wurtzite zinc(II) oxide, v(O)-Ag(Zn) pair, net spin moment: 1 μB for charge 0, 0 μB for charge -1 by DD-r2SCAN + one-dimensional multiphonon theory with HSE06 coupling (remark: one charge is never the lowest (negative U); near or past the s-wave limit, so it only shows fast capture; such values missed their lab check badly, and real capture can be far faster) -> direct nonradiative multiphonon electron capture cross section at room temperature, initial charge state 0 8.3e-14 cm²
InGaZnO4 (IGZO) (No. 10), N(O)-Li(Zn) pair, ordered cation arrangement, O site bonded to 2 Ga and 2 Zn at 2.03 Å on average, net magnetization 1 μB (q = +1), 0 μB (q = 0) by HSE (remark: one charge is never the lowest (negative U)) -> mass-weighted atomic displacement between the relaxed +1 and 0 charge states 3.18 amu^½ Å, ΔR_max between charge states +1 and 0 0.19 angstrom
initially clean Si(111)-(2×2) adatom–rest-atom surface after adsorption of 11.7 I atoms per nm², reaction 1/2 I2(g) → I(surface), periodic surface cell, 1.53 nm² in area by rev-vdW-DF2//r2SCAN+rVV10 (remark: r2SCAN+rVV10 missed its lab check on metals; a rebuilt layer, which a real surface needn't reach) -> mean ΔE_rxn from zero up to this coverage -1.08 eV, interval-averaged reaction energy (coverage from 10.4/nm² to the current coverage) -0.20 eV
substrate-free ZrO2 film with a thickness of 6 cation layers, cut parallel to the (100) plane of the polar Pca21 crystal, polar axis c, 1×2 cell, bare, 1 Hf for Zr per 51 Å² cell, dopants in the outermost cation layer by PBEsol on r2SCAN+rVV10 geometries (remark: the same calculation in r2SCAN+rVV10 missed its lab check; the doped film is only metastable; the doped film is only metastable with the dopants in the middle) -> segregation energy from the film's middle (negative if favorable) 0.077 eV per Hf
HfAl3 (No. 139), freestanding [100]-oriented nanowire, 1.15 nm in diameter,, tI8 D0₂₂ lattice, 24 atoms per period, as Al18Hf6, at 300 K, current parallel to the wire by PBEsol on rescaled r2SCAN geometries (remark: not checked against measurements; partly reconstructed from the ideal cut) -> ballistic Landauer conductance 5.40 G₀, ballistic conductance normalised to cross-sectional area 0.403 ×10¹⁵ S/m², specific ballistic conductance (G/A) divided by its bulk value 0.774, σ/σ_bulk in the constant relaxation time approximation with τ = τ_bulk 0.288
near-interface V_O–H complex for HfO2/SiO2 on Si(001) in model 2, a-SiO2, 2.6 Å from interface 1 = upper Si(001) surface in contact with SiO2 by HSE (remark: one site in one model; this method missed its lab check) -> E_t − E_v (+1/0), Si 0.34 eV, E_t − E_v (0/-1), Si 0.89 eV
SiO2(101) (α-cristobalite, 4.9 single silanols/nm²), reaction Si-O-H* + ZrCl4 → Si-O-ZrCl3* + HCl (next cycle's ligand exchange; following O-H* + SiCl4 → O-SiCl3* + HCl and then O-SiCl3* + H2O → O-SiCl2(OH)* + HCl and then O-SiCl2(OH)* + H2O → O-SiCl(OH)2* + HCl and then O-SiCl(OH)2* + H2O → O-Si(OH)3* + HCl; the grafted Si is bonded to one O of the surface), simulation box cross-sectional area: 1.63 nm2 by transition-state theory on r2SCAN+rVV10 (remark: this method missed its lab check on barriers) -> log10 of the rate constant (s⁻¹) for reaction from the adsorbed state at 100 °C 2.9, log10 of the rate constant (s⁻¹) for reaction from the adsorbed state at 200 °C 5.0, log10 of the rate constant (s⁻¹) for reaction from the adsorbed state at 300 °C 6.4, log10 of the rate constant (s⁻¹) for reaction from the adsorbed state at 400 °C 7.4
wurtzite Al0.67Sc0.33N(0001) film sandwiched between Ti-terminated TiN(111) electrodes under short-circuit conditions, 8 cation planes thick, ordered alloy with zigzag chains of the rarer cation, rock-salt TiN strained to fit the film, abrupt single-domain model, polarized from bottom to top, with one added H atom in the top electrode, one per 55 Å², neutral cell by PBEsol with a finer k-mesh on r2SCAN+rVV10 geometries (remark: not checked against measurements; the electrode is strained by up to 5.6%) -> incorporation energy of the added H relative to H2 at 0 K, uncorrected 2.53 eV
4H-silicon carbide, Zn(Si) center, Si(h) site, M = 2 μB (q = 0) and 1 μB (q = -1), metastable geometry in the 0 and -1 charge states by DD-r2SCAN (remark: the spin is unsure; the carrier changes its orbital on the way; from an extrapolated curve; such barriers missed their lab check, and real ones can be far lower) -> hole capture barrier E_b (classical, CCD, initial charge state q = -1) 0.31 eV
hydroxylated (1-102)-oriented α-Al2O3 slab with 4.1 singly coordinated and 4.1 bridging OH groups per nm², C atom (bonded to 2 H, O and C) of intact adsorbed EtOH, adsorbed at a surface density of 0.82 × 10¹⁴ per cm² by HSE06 ΔSCF on r2SCAN+rVV10 geometries -> C 1s binding energy (referenced to the vacuum level of the adsorbate-free surface, calibrated to one measured line) 291.86 eV
polar orthorhombic hafnia (No. 29), O(i)-Ti(Hf) pair, charge 0, at a 3-fold site of O, C1 symmetry, local vibrational mode: the only one, mainly a stretch of O-O by PBEsol at r2SCAN's lattice (remark: its lab check passed, but had no case like this; the structure may be metastable in r2SCAN) -> ω_harm 927 1/cm
Nb3Al (triniobium aluminide) (No. 223), substrate-free layer, 0.64 nm thick, parallel to the (110) plane, 7 atomic layers thick, terminated on each side by Nb 0.92 Å above the next Al plane before relaxation, current in the [001] direction at 300 K by RPBE on rescaled r2SCAN geometries (remark: not checked against measurements) -> ballistic conductance per width G/W at -0.2 eV relative to the Fermi level 6.43 G₀/nm, ballistic conductance per width G/W at -0.1 eV relative to the Fermi level 5.00 G₀/nm, ballistic conductance per width G/W at +0.1 eV relative to the Fermi level 3.90 G₀/nm, ballistic conductance per width G/W at +0.2 eV relative to the Fermi level 4.05 G₀/nm
aqueous cleavage of the In-O bond of In(OH)2(H2O)-OGa(OH)2(H2O) (a cluster model of an oxide of In, Ga, Zn or Sn, such as IGZO or ITO) by H2O2 (keeping its O-O bond), extra explicit waters: 3, etchant: 1 M, path: new group binds to the metal first by ωB97M-V/SMD//B3LYP-D4 (remark: this method missed its lab check; includes the metal's uptake of water; the metal may hold too few waters; forms with a further bridge, which can be much lower, were left out) -> electronic energy change on forming the reactant complex from the isolated reactants -118.2 kJ/mol
cubic boron arsenide (No. 216), Si(B)-As(B) pair, ground-state configuration in each charge state by r²SCAN (remark: not checked against measurements) -> lowest eigenvalue of the elastic dipole tensor in charge state -1, with the Fermi level at the VBM (positive for lattice expansion) 22.4 eV, intermediate principal component of the defect elastic dipole in charge state -1, Fermi energy at the valence-band maximum, positive for a defect that expands the host 26.0 eV, maximum principal elastic dipole, charge -1, E_F − E_VBM = 0 (positive for expansion) 32.1 eV
amorphous In-Ga-Zn oxide (In:Ga:Zn = 4:1:1), Ga atom (bonded to 4 O at 1.82 to 1.88 Å), defect-free, quenched sample 5 by HSE06 on r2SCAN geometries (remark: such values missed their lab check; a learned potential made the glass) -> gallium-71 quadrupolar coupling C_Q 15.5 MHz
zinc-blende aluminum arsenide, Sn(Al) center, charge +1, atom: Al with 4 As at 2.45 to 2.47 Å, 4.1 Å from the defect by HSE06 ΔSCF on r2SCAN geometries (remark: such values missed their lab check, which had only other elements; one k-point can split like atoms by about 0.3 eV) -> Al 2p core-level binding energy shift from the defect-free crystal 0.33 eV